First-principles data

Hf5Se4(110) (No. 87) was studied in RPBE, where its hydrogen adsorption energy calculated with the RPBE functional equals -0.37 eV, its OH adsorption energy (RPBE) equals -1.39 eV and its H adsorption energy minus OH adsorption energy (RPBE) equals 1.02 eV.

La7ScNb24O72 (Cm) was studied in hybrid DFT (HSE06), where its computed fundamental gap including spin–orbit effects equals 3.39 eV.

RbGeIO6(0001) (No. 149) was studied in DFT (r2SCAN) (remark: may be polar), where its surface energy γ equals 1.09 J m⁻².

Within DFT (r2SCAN), LiIn3As2S2 (P-4m2) is found to have a computed direct gap Eg^dir of 0.78 eV.